Q: What does HSE06+D3 give for Si₂Se (P2₁2₁2)?
A: The theoretical E_g (direct) is 0.77 eV, the theoretical density is 3.64 g/cm³ and the ΔE vs. competing phases is 144 meV per atom.